Computed values

interstitial Ir atom in amorphous hydrogenated silicon nitride, a-SiN:H, containing 20 at.% H, charge state +3, ground-state site in each structural model, averaged over models | r²SCAN (remark: the glass is a bond-switching model) | net atomic charge of Ir from Bader analysis: 0.23 e | spin moment of the whole cell (N↑ − N↓): 0 μB
clean Ir(111), surface Ir atom (bonded to 9 Ir, and to C of the adsorbate; 0.2 Å above the adsorbate-free surface's top heavy atom; one of 2 alike) beside reacted CoCp(CO)2 (split into C5H5Co (on Ir) and 2 × CO (on Ir)), adsorbed at an areal density of 0.98/nm² | r²SCAN on r²SCAN+rVV10 geometries (remark: other products may be lower) | ground-state QTAIM charge of Ir: 0.10 e | QTAIM charge of Ir in the presence of the core hole, including the hole's charge: -0.06 e
one Ir atom on free-standing pristine monolayer 1H-MoSe2, where it lands | r²SCAN+rVV10 | net atomic charge of Ir from Bader analysis: -0.07 e | m_Hirshfeld(Ir): 0.56 μB | spin moment of the whole cell (N↑ − N↓): 1 μB | nearest-neighbor Ir–Se distance: 2.33 Å | nearest-neighbor Ir–Mo distance: 2.71 Å
Nb (niobium metal) (Im3̄m), Nb-site Ir at the energy barrier top for 1/2[11̄1] shear on (110) | r²SCAN | Bader charge on Ir at the site closest to the fault plane: -1.94 e | nearest-neighbor distance of Ir on the site nearest the fault plane: 2.706 Å | net atomic charge of Ir from Bader analysis, far from the fault: -1.96 e | Ir nearest-neighbour distance far from the fault plane: 2.819 Å | relaxation volume at a bulk-like site far from the fault plane: -5.7 Å^3